According to r²SCAN+rVV10, Sb4S5 in P21 has a theoretical density of 4.09 g cm⁻³, an energy relative to competing phases of 109 meV/atom and a cohesive energy of 3.14 eV atom⁻¹.
According to r²SCAN+U+rVV10, monoclinic Ca2Cu(PO4)2 in No. 12 has a theoretical density of 3.37 g cm⁻³ and an energy relative to competing phases of 13 meV/atom.
According to r²SCAN+rVV10, tetragonal CuAl3As2Se2 in No. 115 has a theoretical density of 4.26 g cm⁻³, an energy relative to competing phases of 10 meV/atom and a cohesive energy of 4.02 eV atom⁻¹.
At the r²SCAN level, monoclinic Cu4AuAl in No. 12 shows a theoretical density of 10.22 g cm⁻³, an energy relative to competing phases of 13 meV/atom, a cohesive energy of 3.92 eV atom⁻¹ and a total density of states (TDOS) at EF of 0.29 per eV per atom.